Computed values

Calculations on a (001) slab of LiAgF₄ (P2₁/c) (12.1-Å-thick slab) with PBE+D3(BJ) (remark: doubtful: it includes the strain energy of another functional's geometry) yield a surface energy γ of 0.3 J/m^2.
With PET-OMAD-S (machine-learned potential), we obtain for a (11-20) slab of PdTe₂ (P-3m1) (4.0-Å-thick slab) a surface energy γ of 0.7 J/m^2.
With GGA-PBE, we obtain for a (111) slab of W (7.3-Å-thick slab) a surface energy γ of 3.7 J/m^2. In experiments on W (Im-3m), the mean surface energy is 2.9 J/m².
Calculations on a (11-20) slab of SiC₃ (R3m) (4.2-Å-thick slab) with PBE+rVV10L (remark: doubtful: it includes the strain energy of another functional's geometry) yield a surface energy γ of 1.9 J/m^2.
Calculations on the (100) surface of Ru2NiSi6 (Immm) (5.8 Å film) with r²SCAN yield a surface energy γ of 1.4 J/m^2.
With GGA-PBE, we obtain for a (100) slab of IrCo₂Pt (I-4m2) (7.3-Å-thick slab) (remark: doubtful: it includes the strain energy of another functional's geometry) a surface energy γ of 2.6 J/m^2.
With GGA-PBE, we obtain for a (001) slab of scheelite-type ZrSiO₄ (8.0-Å-thick slab) a surface energy γ of 0.8 J/m^2.
With GGA-PBE, we obtain for the (100) surface of TiTaGe2Si2 (C2) (8.5 Å film) (remark: doubtful: it includes the strain energy of another functional's geometry) a surface energy γ of 1.7 J/m^2.
With MACE-MPA-0 (machine-learned potential), we obtain for a (100) slab of Fe₅Ni (Cmmm) (8.1-Å-thick slab) a surface energy γ of 2.3 J/m^2.
Calculations on a (10-10) slab of WZ InP (10.9-Å-thick slab) with revPBE+D3(BJ) (remark: doubtful: it includes the strain energy of another functional's geometry) yield a surface energy γ of 0.8 J/m^2. In the lab, InP (F-43m) shows a surface energy of 0.86 J/m² (single crystal, (110) face, indentation bend fracture).
With CHGNet 0.3.0+D3(BJ) (machine-learned potential), we obtain for a (001) slab of orthorhombic perovskite NaZnF₃ (8.1-Å-thick slab) a surface energy γ of 0.6 J/m^2.
With DFT-LDA, we obtain for a (001) slab of Ag (12.4-Å-thick slab) (remark: doubtful: it includes the strain energy of another functional's geometry) a surface energy γ of 1.2 J/m^2. When Ag (Fm-3m) is measured, the mean surface energy is 1.14 J/m².